We ran rev-vdW-DF2 on AlH(N(CH3)3)* on mixed Al/Co-terminated CoAl(110) and found that its q_ads (Bader) is 0.95 e, its work function change upon adsorption at one adsorbate per 0.91 nm² is -2.52 eV and its highest harmonic vibrational frequency of the adsorbate is 3042 cm-1.
When AlCl3 on the bare ruthenium (10-10) surface (adsorbed as the whole molecule, 1.09 per square nanometre) is calculated with r2SCAN+rVV10, the adsorbate net charge from Bader analysis is 0.14 e and the adsorbate-induced work function change is 0.01 eV.
When SiClCH3 on Mo(110) is calculated with rev-vdW-DF2 (remark: some starts fell apart, so it may be short-lived), the q_ads (Bader) is -0.40 e, the work function change upon adsorption at one adsorbate per 1.12 nm² is 0.09 eV and the highest harmonic vibrational frequency of the adsorbate is 3024 cm-1.
We ran r2SCAN+rVV10 on HF adsorbed on H-terminated 4H-SiC(000-1), with one H on each top C atom (adsorbed as the whole molecule, 1.02 per square nanometre) and found that its adsorbate net charge from Bader analysis is -0.03 e and its ΔE_vac on adsorption is 0.63 eV.
We ran rev-vdW-DF2 on ring-C6 adsorbed on Si-terminated PtSi(011) (axes b < a < c) (ring-C6: a ring of bare carbon atoms) and found that its q_ads (Bader) is -2.12 e, its work function change upon adsorption at one adsorbate per 1.58 nm² is -0.01 eV and its highest harmonic vibrational frequency of the adsorbate is 1788 cm-1.
We ran r2SCAN+rVV10 on HfCl4 adsorbed on bare amorphous Al2O3 (coverage 0.90 per nm², intact) (remark: one small patch, and a learned potential made the glass; at best metastable, as a reacted form is lower in r2SCAN+rVV10) and found that its adsorbate net charge from Bader analysis is -0.22 e and its ΔE_vac on adsorption is 0.57 eV.
We ran r2SCAN+rVV10 on Cr(CO)6 adsorbate on a clean TiSi2(001) substrate (C54 phase) (adsorbed as the whole molecule, 0.64 per square nanometre) (remark: the thin slab distorts; the surface is metastable, as it has a lower form) and found that its adsorbate net charge from Bader analysis is -4.24 e and its adsorbate-induced work function change is 0.94 eV.
When AlCl3/hydroxylated m-ZrO2(-111), bridging OH density 4.5 nm⁻² (adsorbed as the whole molecule, 0.75 per square nanometre) is calculated with r2SCAN+rVV10 (remark: a bond of the surface opens), the adsorbate net charge from Bader analysis is 0.10 e and the ΔE_vac on adsorption is 1.15 eV.